First-principles data

We ran r2SCAN meta-GGA on monoclinic Ba5LaTh25P32 (P2/m) and found that its surface energy of the lowest termination of the easiest face is 0.84 J/m².
We ran r2SCAN meta-GGA on La3BiO4Se3 (Amm2) and found that its binding energy of a hydrogen-like donor is 6.4 meV, its orbital radius of a hydrogen-like donor is 24.5 Å and its static permittivity that screens a point charge is 43.9.
When Va_O× in trigonal ZnMnTeO6 (P312) (O-rich) is calculated with r2SCAN meta-GGA, the formation energy is 2.87 eV.
We ran DD-RSH-CAM with spin-orbit coupling on rhombohedral Sr3Cd2As2S2 (R-3m) and found that its calculated band gap is 2.01 eV.
When Zr2Nb2Si4Sb2SeS (P4mm) is calculated with r2SCAN meta-GGA, the bulk modulus is 130 GPa.
When triclinic K12Ti11WS30 (P1) is calculated with r²SCANh (remark: the magnetic order is undecided), the largest atomic moment is 0.80 μB and the magnetisation is 0.02 T.
We ran r2SCAN meta-GGA on monoclinic Fe10Pt17Al3 (C2) and found that its largest atomic moment is 3.33 μB, its magnetisation is 0.98 T, its size of the spin polarisation at Fermi level is 36 % and its lead of parallel spins over the best other order is 32 meV per magnetic atom.
When Ta9In3N4 (P63/mcm) (compare: mixture) is calculated with BEEF-vdW against the same mixture relaxed again, the energy in BEEF-vdW above the mixture of its competing phases is 72 meV per atom.